{"formula": "amorphous InGaZnO_x (In/Ga/Zn molar ratio 1/3/6)", "case": "Ga atom (bonded to 4 O at 1.81 to 1.90 Å), quenched structure 4, no defects", "xc": "r²SCAN", "remark": "such values missed their lab check; a learned potential made the glass", "quadrupole coupling C_Q of ⁷¹Ga [MHz]": -14.3, "field-gradient asymmetry η": 0.37}
{"formula": "clean (110) surface of molybdenum", "case": "reaction MoO2Cl2 → MoO2Cl* + Cl* at a full inhibitor layer of pyrrole (bound by pyrrole → C4H4N* + ½ H2; 4.6 per nm²), less one molecule per cell,, surface cell area 1.54 nm², p = 10 Pa", "xc": "transition-state theory on rev-vdW-DF2//r²SCAN+rVV10", "remark": "not checked against measurements; from a constrained structure, not a true saddle; the inhibitors move aside, over an unknown barrier; the product can fall back, so it assumes a further step that takes 1 s; with estimated vibrations", "log10 of the net rate per site in s⁻¹, ignoring competing reactions (250 °C)": -18.9, "log10 of the net rate per site in s⁻¹, ignoring competing reactions (400 °C)": -14.7, "log10 of the net rate per site in s⁻¹, ignoring competing reactions (550 °C)": -12.0}
{"formula": "Ru (elemental ruthenium)", "sg": "P63/mmc, #194", "case": "equitriaxial tensile stress state", "xc": "r²SCAN", "remark": "past the first instability in r2SCAN", "strain energy (at 10% mean linear strain) [meV/atom]": 880.1, "strain energy (at 12% mean linear strain) [meV/atom]": 1180.3, "strain energy (at 14% mean linear strain) [meV/atom]": 1496.4, "strain energy (at 16% mean linear strain) [meV/atom]": 1822.2, "strain energy (at 18% mean linear strain) [meV/atom]": 2149.7}
{"formula": "Hf(NH3)Cl2* → Hf(NH2)Cl2* + H* on Hf/N-terminated HfN(100)", "xc": "RPBE//rev-vdW-DF2", "remark": "this method puts whole depositions too far uphill; the program warned about an electronic state", "reaction energy (each species adsorbed separately) [eV]": -0.79}
{"formula": "gas-phase reaction SiHF3 → SiF2 + HF", "xc": "ωB97M-V//PBE0-D3(BJ)", "remark": "not checked against measurements", "reaction enthalpy at 298 K [kJ/mol]": 275.6}
{"formula": "clean, 2×1-reconstructed (001) face of silicon", "case": "band of the C-H stretch of CH bonded to three Si (one mode per cell) at the reacting site after the step PH3(g) → PH2* + H* (at the two atoms of one dimer (bare Si and bare C)), cell area 2.4 nm²", "xc": "r²SCAN+rVV10", "remark": "not checked against measurements; this method's intensities are noisy on Si and Ge, and weak ones by twofold or more; the product may have lower forms", "infrared intensity (per cell, field normal to the surface) [km/mol]": 0.5}
{"formula": "solid W(iPr-amd)(C5Me5)(CO)2", "case": "molecular solid, space group P212121, 4 formula units in the primitive cell", "xc": "PBE0-D4//rev-vdW-DF2", "remark": "the same calculation in rev-vdW-DF2 missed its lab check on differences between like compounds", "static sublimation energy (no vibrations) [kJ/mol]": 117.4, "sublimation enthalpy at 298 K (estimated as the static energy minus 2RT) [kJ/mol]": 112.5, "D4 dispersion part of the static sublimation energy [kJ/mol]": 126.8}
{"formula": "monoclinic HfO2", "sg": "P21/c", "case": "vanadium (V, which isn't a vacancy) on Hf's site, net spin 1 μB at charge +2 and 0 μB at charge +1", "xc": "DD-r²SCAN", "remark": "the same atoms are lower as another defect; such values missed their lab check", "effective phonon energy (charge +2, along the +2/+1 configuration coordinate) [meV]": 28, "relaxation energy (charge +1, from the geometry of charge +2) [eV]": 1.36, "Huang Rhys factor (charge +1, from the geometry of charge +2)": 39, "effective phonon energy (charge +1, along the +2/+1 configuration coordinate) [meV]": 31, "emission width at 0 K (electron capture at charge +2) [eV]": 0.55}
{"formula": "Si-O hydrolysis in SiF3-OSi(NH2)3 (SiON cluster model, aqueous, H3PO4-assisted)", "case": "1 M etchant, 3 more waters treated explicitly, associative channel", "xc": "ωB97M-V/SMD//B3LYP-D4", "remark": "this method missed its lab check", "Gibbs energy barrier at 25 °C (largest rise from the reactants or any minimum reached first) [kJ/mol]": 33.7, "log10 of the Eyring rate per bond in s⁻¹ (25 °C, 1 mol/L of etchant)": 6.9}
{"formula": "the gas-phase ligand exchange Pt(acac)2 + Zn(C2H5)2 → Pt(C2H5)(acac) + Zn(C2H5)(acac)", "case": "acac: acetylacetonate", "xc": "PW6B95-D3(BJ)//ωB97X-D3(BJ)", "remark": "not checked against measurements; a species has a lower, rearranged form", "reaction enthalpy at 298 K [kJ/mol]": -30.4}
{"formula": "the aqueous equilibrium [Ga(C2H4NO2)(H2O)4]²⁺ + C2H4NO2⁻ ⇌ [Ga(C2H4NO2)2(H2O)2]⁺ + 2 H2O", "case": "ligand, in any protonation state: glycinate", "xc": "r²SCAN-D4/SMD//B3LYP-D4 with no outer waters", "remark": "the same calculation in ωB97M-V/SMD missed its lab check; the method's mean absolute error on like measurements is 8.8 log units", "log10 of the binding constant at 25 °C": 19.6}
{"formula": "(101)-oriented alpha-cristobalite SiO2 with 4.9 Q3 Si-OH surface sites per nm²", "case": "band of the antisymmetric N-C stretch of CH3 bonded to N (mixed with the rock of CH3 bonded to N; bend of OH bonded to Si; the lower in wavenumber of 2 such; one mode per cell) at the reacting site before the step O-Hf(C5H5)(NMe2)2* → O-HfH(C5H5)(NMe2)* + MeN=CH2 (earlier: HfCp(NMe2)3 binds at O-H and loses NMe2 as HNMe2), cell area 1.6 nm²", "xc": "rev-vdW-DF2", "remark": "not checked against measurements", "infrared intensity (per cell, field normal to the surface) [km/mol]": 0.7}
{"formula": "gas-phase ion-pair formation e⁻ + ZnEt(OtBu) → Zn(OtBu)⁻ + C2H5⁺ + e⁻", "xc": "PBE0-D3(BJ)//ωB97X-D3(BJ)", "remark": "not checked against measurements", "thermochemical threshold energy at 0 K [eV]": 9.39}
{"formula": "the Σ31 (651)[-111] symmetric tilt grain boundary in bcc Ta", "xc": "r²SCAN + Landauer transport", "remark": "this method missed its lab check; may depend on the cell's size", "specific resistance [fΩ m²]": 0.526, "mean electron reflection probability [%]": 47.4, "Landauer conductance per area [×10¹⁵ S/m²]": 0.9018}
{"formula": "electron-attachment-induced cleavage of vapor-phase RuH2Cl into neutral RuHCl and the atomic hydrogen anion", "xc": "B2GP-PLYP-D3(BJ)//ωB97X-D3(BJ)", "remark": "not checked against measurements; a species has a lower, rearranged form; a ground state's spin is unsure", "thermochemical threshold energy at 0 K [eV]": 1.99}
{"formula": "Al3Sc", "sg": "Pm-3m", "case": "L12 structure, in shear on (111) along [1-10], other stresses relaxed", "xc": "GGA-PBEsol", "true shear stress (at 1.4% shear strain) [GPa]": 1.11, "true shear stress (at 3.5% shear strain) [GPa]": 2.70, "true shear stress (at 7% shear strain) [GPa]": 4.97, "true shear stress (at 10.5% shear strain) [GPa]": 6.43, "true shear stress (at 14% shear strain) [GPa]": 7.13, "true shear stress (at 17.5% shear strain) [GPa]": 7.60}
{"formula": "the Σ53 (6-41)[11-2] symmetric tilt grain boundary in fcc Al", "xc": "PBEsol + Landauer transport", "remark": "the same calculation in r2SCAN missed its lab check", "specific resistance [fΩ m²]": 0.331, "mean electron reflection probability [%]": 32.8, "Landauer conductance per area [×10¹⁵ S/m²]": 0.9905}
{"formula": "SiF adsorbed on Ni/Si-terminated NiSi(111)", "case": "surface cell area 1.16 nm²", "xc": "RPBE//rev-vdW-DF2", "remark": "not checked against measurements", "mean formation energy per adsorbate (0.9 per nm², against HF(g), SiH4(g) and H2(g)) [eV]": -1.66, "mean formation energy per adsorbate (3.5 per nm², against HF(g), SiH4(g) and H2(g)) [eV]": -1.39, "mean formation energy per adsorbate (6.9 per nm², against HF(g), SiH4(g) and H2(g)) [eV]": -1.12, "mean formation energy per adsorbate (8.6 per nm², against HF(g), SiH4(g) and H2(g)) [eV]": -1.00, "mean formation energy per adsorbate (10.4 per nm², against HF(g), SiH4(g) and H2(g)) [eV]": -0.94, "mean formation energy per adsorbate (13.0 per nm², against HF(g), SiH4(g) and H2(g)) [eV]": -0.61}
{"formula": "clean Ge(001)-(2×1) with a top layer of Si", "case": "reaction GeH4(g) → GeH3* + H* (dissociative adsorption) at the two atoms of one dimer (bare Si and bare Si), 2.56 nm² surface cell", "xc": "RPBE//r²SCAN+rVV10", "remark": "r2SCAN+rVV10 missed its lab check on barriers", "activation barrier (from the adsorbed state) [eV]": 0.20, "transition-state energy (relative to the separated reactants) [eV]": 0.30, "reverse barrier [eV]": 2.06, "overall barrier (largest rise from any state to a later one) [eV]": 0.30}
{"formula": "hydroxyl-covered α-Al2O3(0001) surface bearing 15.3 bridging OH groups nm⁻²", "case": "reaction O-H* + Hf(OtBu)4 → O-Hf(OtBu)3* + tBuOH (first ligand exchange), 1.37 nm² surface cell", "xc": "r²SCAN+rVV10", "remark": "this method missed its lab check on barriers", "overall barrier (largest rise from any state to a later one, desorption included) [eV]": 0.53}
{"formula": "reaction Al(CH3CH(CH2)CH3)2(Cp)* → Al(CH3CH(CH2)CH3)2* + (Cp)* on Al-terminated γ-TiAl(110)", "xc": "rev-vdW-DF2", "remark": "this method puts whole depositions too far uphill", "reaction energy (each species adsorbed separately) [eV]": -0.72}
{"formula": "the gas-phase dissociative ionization e⁻ + Si(nPr)(OMe)3 → Si(nPr)(OMe)2 + OCH3⁺ (rearranged) + 2 e⁻", "xc": "ωB97M-V//ωB97X-D3(BJ)", "remark": "not checked against measurements", "thermochemical threshold energy at 0 K [eV]": 12.44}
{"formula": "Au (gold)", "xc": "r²SCAN + Boltzmann transport", "electron mean free path at 295 K, as ρλ over the phonon-limited resistivity [nm]": 30.3, "current-weighted electron mean free path at 295 K [nm]": 31.3}
{"formula": "NH2/NH3-terminated AlN(0001), with NH2 on 3/4 and NH3 on 1/4 of the topmost Al atoms", "case": "(cyclopentadienyl)tris(dimethylamido)hafnium adsorbed, surface cell area 1.00 nm², p = 10 Pa", "xc": "transition-state theory on r²SCAN+rVV10", "remark": "not checked against measurements; the polar slab has an unscreened field", "log10 of the equilibrium fractional coverage by the intact molecule, ignoring reactions (250 °C)": -8.5}
{"formula": "Al(hfac)(CH3)2 adsorbed on Rh(211)", "case": "hfac: hexafluoroacetylacetonate", "xc": "r²SCAN+rVV10//rev-vdW-DF2", "remark": "the same calculation in rev-vdW-DF2 missed its lab check; some starts fell apart, so it may be short-lived; the slab's lower magnetic state isn't used", "adsorption energy (negative if bound) [eV]": -3.46, "formation energy (against Al(s), CH4(g), H2O(g), HF(g) and H2(g)) [eV]": 6.50}
{"formula": "third transition state in the aqueous oxidation of the In-As bond of In(OH)2(H2O)-AsH2 (a cluster model of InAs) by H2O2", "case": "3 further explicit waters, etchant at 1 mol/L, multistep oxidation; at this point: In-As breaks", "xc": "ωB97M-V/SMD//B3LYP-D4", "In-As Wiberg bond order (bond to the leaving group)": 0.14, "intrinsic atomic orbital charge on the central In [e]": 1.60, "intrinsic atomic orbital charge on the leaving As [e]": 0.62}
{"formula": "gas-phase dissociation AsH(iPr) → As(iPr) + H", "xc": "B2GP-PLYP-D3(BJ)//ωB97X-D3(BJ)", "remark": "not checked against measurements", "bond dissociation energy at 0 K [eV]": 2.84}
{"formula": "O2 on a-Si3N4 with 4.3 NH2 and 4.3 NH per nm²", "case": "not dissociated, surface concentration 0.86E14 cm-2", "xc": "r²SCAN+rVV10", "remark": "one small patch, and a learned potential made the glass; the surface is metastable, as it has a lower form; at best metastable, as a reacted form is lower in r2SCAN+rVV10", "shortest nonbonded distance from adsorbate O to surface H [Å]": 2.37, "largest change in O-O bond length on adsorption [Å]": 0.001}
{"formula": "hydroxylated ZrO2(-111) in the monoclinic phase, with 4.5 bridging OH/nm²", "case": "Mo(C6H6)2 adsorbed, 1.33 nm² supercell", "xc": "r²SCAN+rVV10", "remark": "not checked against measurements; a structure isn't fully relaxed", "molecular adsorption energy (negative if bound) [eV]": -0.92}
{"formula": "amorphous In-Ga-Zn oxide (In:Ga:Zn = 4:2:3)", "case": "O atom (bonded to 3 In and 1 Zn; 2.86 Å from the defect) at interstitial H (charge -1; as a hydroxyl; nearest metals Zn at 2.4 Å, Zn at 2.6 Å, Ga at 2.7 Å, In at 2.8 Å and In at 2.8 Å)", "xc": "r²SCAN", "remark": "not checked against measurements; a learned potential made the glass; metals trap two of the electrons, and in HSE06 such forms are almost never as stable as charge +1; without the cell's charged background, about 0.2 eV higher per unit of positive charge; with the core hole its sign may differ", "initial-state O 1s binding-energy shift (relative to its element's mean in the defect-free film) [eV]": 0.77, "initial-state O 1s binding-energy shift (relative to the same atom without the defect) [eV]": 0.05}
{"formula": "wurtzite AlN with Mg on 16.7% of the cation sites and Ta on 8.33% of the cation sites", "case": "(0001) film at 0% biaxial strain, one quasi-random Al36Mg8Ta4N48 cell, uniform polarization reversal through the layered hexagonal structure", "xc": "GGA-PBEsol", "remark": "the same calculation in r2SCAN+rVV10 missed its lab check; real films switch at far lower fields", "intrinsic coercive field from the path's steepest slope (forward) [MV/cm]": 27.1, "intrinsic coercive field from the path's steepest slope (backward) [MV/cm]": 25.5}
{"formula": "CoAl (cobalt monoaluminide)", "sg": "Pm-3m, #221", "case": "F trapped at a vacancy of Co, F with 1 Co and 4 Al neighbors", "xc": "r²SCAN", "remark": "not checked against measurements; run without spin, though r2SCAN would give the crystal moments", "binding energy of interstitial F to the vacancy (positive if they attract, without zero-point energy) [eV]": 2.81, "binding energy of interstitial F to the vacancy (positive if they attract, with zero-point energy) [eV]": 2.85}